Calculated properties

We ran r2SCAN+rVV10 on the band of the rock of CH3 bonded to C (mixed with the wag of CH2 bonded to C and Mo; the lower in wavenumber of 2 such; one mode per cell) at the reacting site after the step O-MoCl4* + BEt3 → O-MoEtCl3* + BEt2Cl (earlier: MoCl5 binds at O-H and loses Cl as HCl) on (101) surface of α-cristobalite SiO2 with 4.9 Q³ silanols/nm² (1.6 nm² supercell) (remark: not checked against measurements; the product may have lower forms) and found that its infrared band strength per cell for out-of-plane polarisation is 46 km/mol.